Ti2RhGa [Cmmm] was studied in DFT-r2SCAN, where its E_f equals -0.63 eV per atom.
NbSnBi [Fddd] was studied in DFT-r2SCAN, where its occupation n_4d per Nb atom equals 4.4, its DOS-weighted average of E − E_F over occupied Nb 4d states equals -2.36 eV, its occupation n_5s per Sn atom equals 1.4, its DOS-weighted average of E − E_F over occupied Sn 5s states equals -7.57 eV, its occupation n_5p per Sn atom equals 2.5 and its DOS-weighted average of E − E_F over occupied Sn 5p states equals -3.01 eV.
Within r2SCAN+rVV10, Sb2C4O5F12 [C2/c] is found to have an E_f of -1.82 eV per atom.
Within DFT-r2SCAN, YbHgPb [P63/mmc] is found to have an occupation n_6s per Pb atom of 1.5, a DOS-weighted average of E − E_F over occupied Pb 6s states of -8.92 eV, an occupation n_6p per Pb atom of 3.1 and a DOS-weighted average of E − E_F over occupied Pb 6p states of -2.51 eV.
Within r2SCAN+U, Cu2NiIrO6 [P1] is found to have an occupation n_3d per Cu atom of 9.2, a VBM-referenced center of mass of the occupied Cu 3d partial DOS of -3.75 eV, an occupation n_3d per Ni atom of 8.2, a VBM-referenced center of mass of the occupied Ni 3d partial DOS of -3.28 eV, an occupation n_5d per Ir atom of 6.2 and a VBM-referenced center of mass of the occupied Ir 5d partial DOS of -4.86 eV.
Within r2SCAN+rVV10 shifted to the HSE06 gap, Na2ThSnSe4 [P2/m] is found to have a calculated blueshift of the absorption onset from the bandgap of 0.89 eV, a direct absorption edge (α = 10 μm⁻¹) of 2.72 eV, an optical absorption coefficient for vertical transitions at a wavelength of 589 nm of 0.14 per μm and a photovoltaic efficiency limit of a 0.5 μm film from direct optical transitions of 9.8 %.
Within DFT-r2SCAN, Sr3Au9Sn2 [Immm] is found to have an E_f of -0.56 eV per atom.
Within DFT-r2SCAN, La4MgZn3 [Pmmm] is found to have an interband imaginary permittivity ε″ at 0.5 eV of 34, an interband imaginary permittivity ε″ at 0.75 eV of 26, an interband imaginary permittivity ε″ at 1 eV of 32, an interband imaginary permittivity ε″ at 1.25 eV of 35, an interband imaginary permittivity ε″ at 1.5 eV of 30 and an interband imaginary permittivity ε″ at 2 eV of 22.